Simulation summary

[r2SCAN] Pd₅RhMg₆ (Cmmm, #65): perceptual lightness L* = 83, a* (CIELAB colour) = 0.00, CIE b* = 6, metric chroma C*_ab = 6